Calculated properties

Compound	Functional	Remark	Result
atomic oxygen on the Co(0001) surface following a 30 L O2 exposure at 400 K	kinetic Monte Carlo on the mean of r²SCAN and BEEF-vdW	a bulk oxide is more stable	O* coverage 0.34 ML
Σ13(320) GB in Mo	LDA (VASP, on a learned potential's structure, mesh ang: 36)	-	grain boundary excess energy 1.929 J m⁻²
Ga-doped a-Ti0.50Si0.50/Si contact (sample 23, dopant on Si site 1 in plane 2, with 4 Si neighbors)	r²SCAN	-	excess volume introduced by the dopant -0.157 Å^3; residual energy after dopant removal 0.00012 eV; magnitude of the volume change remaining once the dopant is removed 0.032 Å^3
Cu Σ5(210) grain boundary (structure 2) with C at interstitial site 1, O at interstitial sites 2 and 3, and C substituted at the loose site	r²SCAN (CP2K, on a learned potential's structure)	-	specific resistance γ_R 1.982 fΩ m²
O on 2 ML Rh/Os(0001)	r²SCAN (our DFT code, free layers: 2, k points: 16, layers: 4)	-	adsorption energy of oxygen at a coverage of 1/4 ML -2.40 eV; O adsorption energy (θ = 1/4 → 1/2 ML) -1.87 eV
B-doped a-Ni0.50Si0.50/Si contact (sample 4, dopant on Si site 1 in plane 3, with 4 Si neighbors)	r²SCAN (VASP, relaxed, k points: 4)	-	segregation energy E_seg from the bulk -0.13 eV; n-SBH change 0.367 eV; excess volume introduced by the dopant -10.8 Å^3
vacancy-containing (10-12) GB in Ru (tight site vacant)	LDA (SIESTA, on a learned potential's structure, single-ζ)	-	specific resistance γ_R 0.445 fΩ m²
a Σ5(210) grain boundary in Cu with O for its roomy atom and its tight atom taken out	r²SCAN (our DFT code, on a learned potential's structure, cutoff ev: 550, lead ang: 28, mesh ang: 36, transmission mesh ang: 130)	-	specific resistance γ_R 1.257 fΩ m²
O/Ru(1 ML)/Ir(111) (ε = +4.5%)	the mean of r²SCAN and BEEF-vdW	-	adsorption energy of oxygen at a coverage of 1/4 ML -3.18 eV; O adsorption energy (θ = 1/4 → 1/2 ML) -2.49 eV; layer inversion energy for the two outermost layers under adsorbed oxygen 0.20 eV/atom
In-doped a-Mo0.33Si0.67/Si contact (sample 2, dopant on Si site 1 in plane 4, with 4 Si neighbors)	HSE06 + spin-orbit coupling	-	segregation energy E_seg from the bulk -0.56 eV; n-SBH change 0.498 eV
oxidative addition of the H3Si–PH2 bond to AlF	CCSD(T) at the basis limit	-	E_bind of the complex 9.19 kJ/mol; insertion barrier ΔE‡ 104.86 kJ/mol; reaction energy E_rxn -82.53 kJ/mol
substitutional Sb on Si site 4 (1 Ti and 4 Si neighbors) in layer 2 of the a-Ti0.62Si0.38/Si interface (sample 2)	HSE06 + spin-orbit coupling	-	segregation energy E_seg from the bulk -0.7 eV; n-SBH change -0.274 eV